We ran PBEsol on Fe$_2$Pt$_3$Ni$_3$ (space group #99) (+1% (001) biaxial strain) and found that its strain normal to the (001) plane is -1.306 %. We ran PBEsol on ScGaP2O8 (space group P-4) (+2% biaxial strain in the (001) plane) and found that its strain normal to the (001) plane is -1.229 %. When tetragonal perovskite strontium zirconate (-1.2% (001) biaxial strain) is calculated with PBEsol, the strain normal to the (001) plane is 0.643 %. We ran r2SCAN on VRh$_2$Sn (space group #139) (+0.5% (001) biaxial strain) and found that its strain normal to the (001) plane is -0.533 %.